Calculated properties

Formula	System	Functional	Remark	Result
fluorine incorporated in place of oxygen in an amorphous Ga-Zn-O network (Ga-to-Zn ratio of 1 to 1)	fluoride-type F with two Ga nearest neighbors (1.90, 1.93 Å), defect in the +1 state	r2SCAN	a learned potential made the glass	ω$_{max}$ of the defect (harmonic, host fixed) 453 cm⁻¹; Bader charge q$_{Bader}$ of that F -0.78 e
O interstitial in low-density amorphous InGaZnO$_{4}$ (5.53 g/cm³)	charge -2, as an oxide ion, with O bonded to Ga at 1.91 Å, Zn at 2.13 Å, In at 2.21 Å, In at 2.23 Å	r2SCAN	a learned potential made the glass	ω$_{max}$ of the defect (harmonic, host fixed) 573 cm⁻¹; Bader charge q$_{Bader}$ of that O -1.32 e
interstitial Cl in amorphous In-Ga oxide (In:Ga = 2:1)	charge -1, as a chloride ion, with Cl bonded to Ga at 2.28 Å, In at 2.78 Å, In at 2.86 Å	r2SCAN	a learned potential made the glass	ω$_{max}$ of the defect (harmonic, host fixed) 296 cm⁻¹; Bader charge q$_{Bader}$ of that Cl -0.67 e
interstitial O in amorphous In-Ga-Zn oxide (In:Ga:Zn = 4:1:1)	charge -2, as an oxide ion, with O bonded to Ga at 1.91 Å, In at 2.10 Å, In at 2.20 Å	r2SCAN	a learned potential made the glass	ω$_{max}$ of the defect (harmonic, host fixed) 567 cm⁻¹; Bader charge q$_{Bader}$ of that O -1.32 e